Computed values

At the DFT-r2SCAN level, F on O's site next to Y on Ge's site in α-quartz GeO2 (space group P3121) (in its lowest form at each charge) (remark: the supercell may bias an open shell's anisotropy; not checked against measurements) shows a lowest principal value of the elastic dipole tensor for q = +1, E$_{F}$ = E$_{VBM}$ (positive = expansive) of -4.8 eV, an intermediate principal double-force moment of the defect (elastic dipole, positive = expansive), charge +1, Fermi level at the top of the valence band of 2.5 eV and a P$_{max}$(q = +1, E$_{F}$ = E$_{VBM}$), largest eigenvalue of the elastic dipole tensor (positive = expansion) of 7.6 eV.
According to RPBE ΔSCF on r2SCAN+rVV10 geometries, a C atom (in C4H10N; bonded to N and 3 C) of the adsorbed product of the step SiH2(NHtBu)2 → SiH2(NHtBu)* + NHtBu* on bare TiN(100) (coverage 0.86 per nm²) (remark: its lab check passed, but had no case like this; the program warned about the relaxation's electronic state; the product may have lower forms; the hole is probably overscreened in this small cell) has an E$_{B}$(C 1s) (E$_{F}$ = 0, calibrated to one experimental line) of 286.92 eV.
According to r2SCAN+rVV10, CF$_{4}$* on bixbyite In$_{2}$O$_{3}$(111) fluorinated with 3.4 bridging F per nm² (molecular adsorption, coverage 0.56 nm⁻²) has a total Bader charge summed over the adsorbate atoms, net of nuclear charge of -0.02 e and a vacuum-level change caused by the adsorbate of -0.20 eV.
According to r2SCAN ΔSCF on r2SCAN+rVV10 geometries, a Cl atom (in AlClHO; bonded to Al; accepting an H bond from O) of the adsorbed product of the step O-AlCl2* + H2O → O-AlCl(OH)* + HCl (earlier: AlCl3 monomer binds at O-H and loses Cl as HCl) on hydroxyl-terminated hexagonal La$_{2}$O$_{3}$(0001) with a surface OH density of 10.0 nm⁻² (surface concentration Γ = 0.83 nm⁻²) (remark: not checked against measurements; one of several forms of this termination; the surface is metastable, as it has a lower form; the product may have lower forms; a little less sure, as it converged slowly) has a Cl 2p3/2 binding energy minus that of Cl bonded to Al in gaseous AlCl$_{3}$ of -3.43 eV and a screening contribution to the Cl 2p3/2 binding energy shift with respect to Cl bound to Al in gaseous AlCl$_{3}$ of -1.14 eV.
At the rev-vdW-DF2 level, the reaction HCOOH* → HCO* + OH* on Ru(10-15) precovered with 8.9 CO per nm² (1.35 nm² cell) (remark: this method missed its lab check on clean surfaces' barriers; the barrier may be too high, as the path starts above the reactants' lowest state; the layer rearranges into a higher form than its reference, and a lower one may exist; the search may have missed a lower arrangement of the layer) shows a TS energy shift, covered minus clean surface, gas-referenced of 1.03 eV.
At the DD-RSH-CAM level, a cobalt-on-hafnium substitution (Co$_{Hf}$) in t-HfO$_{2}$ (remark: this method missed its lab check on levels) shows a zero-phonon energy for electron capture at a centre of charge -1 of 4.68 eV, a reorganisation energy λ for electron capture by a centre of charge -1 of 1.43 eV, an average vibrational quantum for electron capture by a centre of charge -1 of 67 meV, a lower bound to the Huang-Rhys S factor for electron capture at a centre in charge state -1 of 21.3, a classical barrier height E$_{b}$ for radiationless electron capture at defect charge -1 of 1.86 eV and a luminescence peak if a centre of charge -1 captures an electron radiatively of 3.26 eV.
According to DFT-HSE06, oxygen interstitial defect in a-In-Zn-O, In/Zn = 2/1 (at a site where it rests at charge 0 as a peroxide ion, with O bonded to Zn at 2.02 Å, In at 2.31 Å, and O bonded to In at 2.12 Å, Zn at 2.15 Å, Zn at 2.16 Å) (remark: a learned potential made the glass; not checked against measurements, and a related check on crystals missed; a single hole may be bound too weakly; one site in one model; includes a lasting rearrangement of the glass; a lower form of another sort isn't counted) has an E$_{CBM}$ - E(−/2−) of 1.02 eV and an E(−/2−) - E$_{VBM}$ of 0.82 eV.
At the DFT-r2SCAN level, a near-interfacial As vacancy in the Al$_{2}$O$_{3}$/GaAs(001) heterostructure (Ga-terminated substrate) (distance into GaAs from interface 1 of 1.7 Å, interface 1 being the upper (001) face of GaAs with cation termination, against Al$_{2}$O$_{3}$, neighbours 4 Ga) (remark: one site in one model; the defect moves or rebonds away from this site; includes a wider rearrangement of the stack; not converged with the cell's size; the same calculation in HSE06 missed its lab check) shows a U_eff (q = -1) of 0.40 eV and a U_eff (q = -2) of -0.56 eV.
According to DFT-r2SCAN, Ge at a Σ = 11 (113)[1$\bar{1}$0] symmetric tilt GB in body-centred cubic Mo (solute on the Mo site 2.0 Å away from the interface plane, boundary area of 0.99 nm² per solute atom) (remark: this method missed its lab check) has an energy change on moving the solute from a substitutional site in bulk Mo to the segregation site of -0.48 eV.
At the r2SCAN+rVV10 level, initially bare GaN(10-10), after replacing 1.0 N per nm² by 3 F each (0.99 nm² cell) (remark: from a provisional projection) shows a baseline mean ICOHP per surviving Ga–N back bond, prior to modification, surface Ga that goes on to bond 1 added F of -5.96 eV and a mean ICOHP per intact Ga–N back bond in the modified surface, surface Ga carrying 1 added F of -5.75 eV.
At the DFT-r2SCAN level, polar orthorhombic (Pca21) HfO2 with N on 1.56% of the anion sites and H on 1.56% of the anion sites (stress-free, Hf32O62NH cell) (remark: not checked against measurements) shows a unit-cell dimension a of 5.243 Å, a unit-cell parameter b of 5.029 Å and a lattice parameter c of 5.065 Å.
According to RPBE, AlTi$_{2}$C (space group #194) (MAX structure, stretched along [10$\bar{1}$0] with every other stress component held at zero) has a Cauchy stress at 1% tensile strain of 2.66 GPa, a Cauchy stress at 2.5% tensile strain of 6.40 GPa, a Cauchy stress at 5% tensile strain of 12.0 GPa, a Cauchy stress at 7.5% tensile strain of 16.7 GPa, a Cauchy stress at 10% tensile strain of 20.6 GPa and a Cauchy stress at 12.5% tensile strain of 23.6 GPa.
At the DFT-r2SCAN level, molybdenum at an interstitial site (Mo$_{i}$) in GaAs (global-minimum configuration found for each charge state) shows a relaxation volume at charge +1, Fermi level at the top of the valence band of 10.1 Å3, a relaxation volume of the defect with charge +1, electron chemical potential at the CBM of 27.9 Å3, a biaxial strain coefficient of the formation energy ((001) plane, tensile strain positive) in charge state +1, Fermi energy at the valence-band maximum of -53 meV/%, a minimum ∂E$_{form}$/∂ε over orientations, uniaxial tension along [110] with lateral relaxation, charge state +1, Fermi level at E$_{v}$ of -32 meV/% and a formation energy change per unit tensile strain under [110] uniaxial stress, highest value over orientations, q = +1, E$_{F}$ at the valence band maximum of -19 meV/%.
According to rev-vdW-DF2, an ordered monolayer of the carboxylic acid C12H25NO2 (R-COOH → RCOO* + ½ H2, R = 11-aminoundecyl) on bare Ir(111) substrate (3.93 molecules/nm², 1 per cell) (remark: not checked against measurements; a thicker slab probably binds a little more strongly) has an energy change per molecule on reaction of the gas with the uncoated surface (negative if energy is released) of -1.69 eV and a monolayer formation energy per unit area from the uncoated surface and the gas (negative if favourable) of -6.6 eV/nm².
At the DFT-r2SCAN level, chlorine trapped by the vanadium vacancy in VN (space group #187) (Cl coordination: 6 N + 3 V) (remark: not checked against measurements; the lowest interstitial has a host atom off its site, which may take a high barrier to reach; in the undisturbed crystal it would dissolve less, bind to vacancies much more strongly and perhaps move faster; the small cell strains the interstitial, raising its energy) shows a binding energy E$_{b}$ between the vacancy and the Cl interstitial (zero-point vibrations omitted, positive if binding is favourable) of 3.56 eV and an E$_{b}$ of interstitial Cl to the vacancy (with ZPE, E$_{b}$ > 0 for attraction) of 3.59 eV.
At the r2SCAN+rVV10 level, the band of the antisymmetric N-H stretch of weakly hydrogen-bonded NH2 bonded to Al (4 modes per cell) at the reacting site before the step N-H* + Hf(NMe2)4 → N-Hf(NMe2)3* + HNMe2 on AlN(10-10), with one NH2 on each top Al and one H on each top N (0.9 nm² cell) (remark: not checked against measurements) shows an IR intensity per cell with the field normal to the surface of 1.2 km/mol.
According to r2SCAN+rVV10, one N2 molecule in amorphous Na2Si2O5 (at one cell's bottleneck, in a ring of 3 Na, 3 Si and 6 O atoms, centred 1.04 Å from the nearest atom of the undisturbed glass, closest contact N to Na 2.43 Å) (remark: a learned potential made the glass; bonds of the glass change; a lower path may be missing) has a diffusion jump length λ of 3.2 Å, a max net atomic shift over the hop (glass atoms only) of 0.7 Å, a saddle-point energy of that single hop relative to its higher-energy endpoint (lower-precision settings) of 0.00 eV and a single-hop migration barrier from the deeper site (coarser settings) of 1.08 eV.
According to LAK on r2SCAN geometries, Zn$_{2}$SnO$_{4}$ (P$_{4122}$) doped to 3.1×10²¹ cm⁻³ with W on the Zn sublattice (12.5% of sites) (neutral dopant in a periodic supercell, site coordinated by 6 O, undoped r2SCAN lattice parameters, site symmetry 2, without SOC) (remark: not checked against measurements; the valence band edge is ill-defined) has a doping-induced energy shift of the lowest VBM sublevel, majority spin of -0.188 eV, a spectral weight carried by the lowest level split from the top of the valence band, for majority spin of 24 %, a doping-induced shift of the second-lowest level of the split valence band edge (majority spin) of -0.145 eV, a share of the valence-band-edge spectral weight in its second-lowest split component (majority spin) of 23 %, a dopant-induced energy shift of the third-lowest component of the split VBM, majority-spin channel of 0.027 eV and a spectral weight of the third-lowest VBM-derived level (majority spin) of 25 %.
At the r2SCAN with a full core hole level, an O atom (neighbours Ga at 1.94 Å (which has 4 O), Zn at 1.98 Å (4 O), Ga at 1.99 Å (6 O); 2.19 Å from the defect) at an O vacancy (charge 0; the missing O was bonded to 3 Ga; nearest metals Ga at 1.6 Å, Ga at 2.5 Å, Zn at 2.6 Å, Ga at 2.6 Å and Ga at 3.3 Å) in amorphous In-Ga-Zn oxide (In:Ga:Zn = 1:3:2) (remark: such values missed their lab check; a learned potential made the glass) shows a defect-induced shift of the same atom's O K-edge onset of 0.39 eV and a shift in the center of gravity of the O K-edge absorption relative to the same atom without the defect of 0.00 eV.
At the PBEsol ΔSCF on HSE06 geometries level, an O atom (bonded to 3 Zr at 2.12 to 2.26 Å; 4.5 Å from the defect's centre; 3.6 Å into the amorphous ZrO2 from the other interface) at an O vacancy (charge +2; 4.1 Å into the amorphous ZrO2 from the interface) in a stack of amorphous ZrO2 on amorphous Al2O3 (remark: atoms' shifts narrowly missed their lab check; one small model of the interface; includes a wider rearrangement of the stack) shows an O 1s CLS vs. mean BE inside defect-free a-ZrO$_{2}$ of 0.06 eV, an initial-state (IS) core-level shift ΔE$_{IS}$ of O 1s, with the mean binding energy inside the defect-free amorphous ZrO$_{2}$ taken as zero of 0.19 eV and a final-state contribution to the O 1s core-level shift relative to the mean line inside defect-free amorphous ZrO$_{2}$ of -0.13 eV.
According to DFT-PBEsol, Mg_5/SiO$_{2}$(101) (α-cristobalite, 2.4 OSiMe3 nm⁻², 2.4 OH nm⁻²) (most stable structure located, not reacted with the substrate) (remark: the same calculation in r2SCAN+rVV10 missed its lab check; an atom lies within the surface; may include a change of the surface itself; includes the cost of raising sunken adatoms to the surface; includes a change of depth between the clusters; rests on an intact structure that is metastable against reacting with the surface) has a binding energy of one atom to the rest of the adsorbed cluster, relative to an isolated adatom (positive if bound) of 0.50 eV.
At the RPBE on r2SCAN geometries level, a manganese-on-aluminum substitution (Mn$_{Al}$) in AlOs (space group #221) (remark: not checked against measurements) shows a defect formation energy of dissolved Mn, chemical potentials fixed by bulk Mn and bulk Al of 0.47 eV.
At the RPBE//r2SCAN+rVV10 level, the removal of one surface atom as SiF(g) on 4H-SiC(000$\bar{1}$):H (one H per top C atom) following adsorption of 1.0 HF per square nanometre (0.98 nm² slab cell) (remark: not checked against measurements; a rebuilt layer, which a real surface needn't reach; an upper bound; on the hexagonally stacked one of this polytype's two terraces) shows a removal energy at the easiest site found, with any ligands taken from the surface of 8.19 eV.
According to r2SCAN+rVV10, Pca2_1 ZrO$_{2}$:(La,Sc) with 3.12% La and 3.12% Sc on the cation sublattice and 1.56% charge-compensating V_O on the O sublattice (stress-free, single Zr$_{30}$LaScO$_{63}$ special quasirandom structure, collective polarization reversal through the Pbcm intermediate with oxygen crossing the cation planes) (remark: not checked against measurements) has an energy barrier to polarisation reversal, ΔE$_{b}$ of 124.5 meV per formula unit, an E$_{reversed}$ − E$_{initial}$ (dopants fixed in place) of -1.9 meV per formula unit and a switched charge density along c divided by two (P$_{s}$) of 65.3 μC/cm2.
According to ωB97M-V//ωB97X-D3(BJ), gaseous La(NCO)3 (name: tris(isocyanato)lanthanum) has a N 2p component of the MO emptied upon vertical ionization of 60 %, an O 2p component of the MO emptied upon vertical ionization of 35 % and a √⟨r²⟩ of the orbital emptied upon vertical ionization of 2.0 Å.
At the PBE0-D3(BJ)//ωB97X-D3(BJ) level, the gas-phase abstraction reaction of RuH$_{2}$(PF$_{3}$)$_{4}$ with OH to give RuH(PF$_{3}$)$_{4}$ and H$_{2}$O (remark: the same calculation in ωB97M-V missed its lab check on transition metals' reaction enthalpies) shows an enthalpy change from reactants to products at 298 K of -171.6 kJ mol⁻¹.
At the LC-ωPBE-D3(BJ)/SMD//B3LYP-D4 level, the aqueous-phase reaction between HOCl and GeH(OH)$_{2}$(GeH$_{3}$) forming HCl and GeH(OH)$_{2}$(OGeH$_{3}$) (undissociated species, c = 1 mol/L, pure H2O as implicit solvent only) (remark: checked against only a few measurements) shows a ΔG at 25 °C of -292.0 kJ mol⁻¹.
According to rev-vdW-DF2, NH$_{3}$* + I* ⟶ NH$_{2}$* + HI* on the Al-terminated (110) slab of ZrAl$_{3}$ in the D0₂₃ structure has a N–H distance in the transition state, breaking bond of 1.79 Å, a hydrogen-iodine distance in the activated complex (bond being formed) of 1.73 Å, a rigid-slab imaginary frequency at the first-order saddle point, given as a positive number of 334 cm⁻¹, a Bader charge on the adsorbate in the transition state (net) of -0.84 e and an E$_{ZPE}$(TS) − E$_{ZPE}$(IS) of -0.18 eV.
According to DFT-r2SCAN, Zn replacing Ge at the 90° Lomer dislocation in Ge (space group #227) (Burgers vector 1/2⟨110⟩, line along ⟨110⟩, glide plane (001), core structure: 5/7 ring, one defect per 16.1 Å of line) (remark: this method missed its lab check in Si; the clean dislocation would itself be charged; the crystal between the cell's cores is strongly sheared) has a defect–dislocation interaction energy at defect charge q = -2, with attraction counted as positive of 0.96 eV.
At the PBEsol ΔSCF on r2SCAN+rVV10 geometries level, an F atom (in C5H2F6O2; bonded to C; one of 6 alike) of reacted hexafluoroacetylacetone (enol) (inserted into a surface Si-Si bond) on NH$_{2}$- and H-passivated Si(100)-2×1 (one of each per dimer, NH$_{2}$ lining one side of the row and H the other) (surface concentration Γ = 0.85 nm⁻²) (remark: its lab check passed, but had no case like this; other products may be lower) shows a F 1s core ionization energy (relative to the vacuum level of the surface with no adsorbate, calibrated using one experimental peak) of 692.14 eV.
At the r2SCAN on r2SCAN+rVV10 geometries level, a surface Ni atom (bonded to H and 9 Ni, and to N of the adsorbate; 0.2 Å above the adsorbate-free surface's top heavy atom) beside the adsorbed product of the step N2H4 → NHNH2* + H* (N2H4 dissociates at a bond to H) on adsorbate-free Ni(111) (surface concentration Γ = 1.20 nm⁻²) (remark: the product may have lower forms) shows an atoms-in-molecules (AIM) charge on Ni in the ground state of 0.23 e, a final-state Bader charge of Ni, including the core-hole charge of 0.34 e, a ground-state μ$_{spin}$(Ni) of 0.66 μ_B and a Ni local spin moment in the core-ionized state of -0.01 μ_B.
According to r2SCAN ΔSCF, an O atom (neighbours Ga at 1.81 Å (which has 4 O), Zn at 2.01 Å (3 O), In at 2.43 Å (6 O), In at 2.51 Å (6 O); 3.15 Å from the defect) at an O vacancy (charge 0; the missing O was bonded to 3 In and 1 Zn; nearest metals In at 1.7 Å, Zn at 1.8 Å, In at 2.1 Å, In at 2.6 Å and Zn at 3.5 Å) in amorphous 2:1:2 indium-gallium-zinc oxide (remark: not checked against measurements; a learned potential made the glass) has an O 1s core-level shift (CLS) from the mean O binding energy in the pristine film of 0.18 eV.